Calculated properties

Q: What does r2SCAN+U give for Sr4NiO6 [R-3c]?
A: The stiffness matrix element C$_{11}$ is 176 GPa, the stiffness matrix element C$_{12}$ is 65.0 GPa, the stiffness matrix element C$_{13}$ is 54.6 GPa, the stiffness matrix element C$_{33}$ is 224 GPa, the stiffness matrix element C$_{44}$ is 55.4 GPa and the stiffness matrix element C$_{14}$ is 2.2 GPa.

Task: estimate the r2SCAN+rVV10 result for BaAg$_2$SiTe$_3$Se [P1].
Answer: stiffness matrix element C$_{45}$ 2.0 GPa, stiffness matrix element C$_{46}$ 2.6 GPa and stiffness matrix element C$_{56}$ -3.5 GPa

Q: What does r²SCAN give for SrLaTa2O3N3 [P1]?
A: The stiffness matrix element C$_{44}$ is 123 GPa, the stiffness matrix element C$_{55}$ is 120 GPa, the stiffness matrix element C$_{66}$ is 115 GPa, the stiffness matrix element C$_{14}$ is -2.4 GPa, the stiffness matrix element C$_{15}$ is -3.4 GPa and the stiffness matrix element C$_{16}$ is -18.8 GPa.

Task: estimate the r²SCAN result for NdOs$_4$B$_4$ [P4$_2$/n].
Answer: stiffness matrix element C$_{16}$ 20.0 GPa